Computed values

a fit to the RPA's screening (on r2SCAN's bands) predicts that BiZn2VO6 in Pnma has an inverse range of the screening of 1.35 Å⁻¹.
a fit to the RPA's screening (on r2SCAN's bands) gives TlErS2 in R-3m an inverse range of the screening of 1.24 Å⁻¹.
a fit to the RPA's screening (on r2SCAN's bands) predicts that Cu2InBSe4 in I-4 has an inverse range of the screening of 1.25 Å⁻¹.
a fit to the RPA's screening (on r2SCAN's bands) gives In3AlSb4 in P-43m an inverse range of the screening of 1.11 Å⁻¹.